## chalcopyrite InGaP2, point defect Al_Ga, site fraction 1/8
DFT (PBEsol) results
calculated widest gap near the Fermi level: 1.172 eV
calculated gap between filled and empty levels: 1.172 eV
observed: undoped Ga0.5In0.5P (alloy, F-43m): band gap 1.9 eV (298 K, direct, disordered, lattice-matched to GaAs, spectroscopic ellipsometry)

## (100) MoGeSi surface (Pmn21, no. 31), thickness t = 6.7 Å
MACE-MPA-0 (machine-learned potential) results
surface energy: 2.1 J/m2

## (101) HfZrN2 surface (I41/amd, no. 141), thickness t = 8.1 Å
DFT (PBEsol) results
work function: 2.7 eV

## 4H-SiC, point defect N_C (site 2 of 2), site fraction 1/16
DFT (PBEsol) results
substitution energy: -0.3 eV

## Fe3Ni2 (P4/mmm, no. 123), point defect Pt_Ni (site 2 of 2), 25% Pt substitution
PW91 results
density of states within about 0.4 eV of the Fermi level: 0.791 states/eV per atom
spin polarisation near the Fermi level: -57.13 %
net spin moment of the cell: 18.74 μB
largest spin moment on one atom: 2.776 μB

## (11-20) SnSi5 surface (P3m1, no. 156), H-terminated 4.0 Å slab
hybrid DFT (HSE06) results
electron affinity: 2.7 eV

## WSSe, neutral S vacancy in a sheet, 36-atom cell
DFT (PBE) results
remark: doubtful
ionization energy: 5.7 eV

## (001) CoFe surface (Cmme, no. 67), thickness t = 7.9 Å
DFT (PBEsol) results
mean distance to the nearest neighbour: 2.369 Å
distance between the film's outermost nuclei: 5.821 Å
shortest distance between two atoms: 2.369 Å

## Zr2Co6Cu6P7 (Pm, no. 6)
DFT (LDA) results
density of states within about 0.4 eV of the Fermi level: 0.580 states/eV per atom
spin polarisation near the Fermi level: -0.88 %
largest spin moment on one atom: 0.321 μB

## LaCu2InO4 (P-1, no. 2)
AM05 results
calculated widest gap near the Fermi level: 1.140 eV
calculated gap between filled and empty levels: 1.140 eV

## Hf2NbCN2 (Pmm2, no. 25)
DFT (PBE) results
density of states within about 0.4 eV of the Fermi level: 0.295 states/eV per atom

## Nb3VN4 (P-6m2, no. 187)
DFT (PBEsol) results
density of states within about 0.4 eV of the Fermi level: 0.289 states/eV per atom